Calculated properties

r²SCAN+rVV10 predicts that the band of the N-H stretch of NH bonded to Hf and Si (one mode per cell) at the reacting site after the step N-H* + N-HfCl3* → (N)2HfCl2* + HCl (earlier: HfCl4 binds at N-H and loses Cl as HCl) on β-Si$_3$N$_4$(0001) (NH$_2$: 6.0 nm⁻², NH: 6.0 nm⁻²) (1.5 nm² surface cell) (remark: the product may have lower forms) has a mean length of the stretching bonds of 1.020 Å and a Cartesian force constant between the bond's two atoms (along the bond) of 39.4 eV/Å².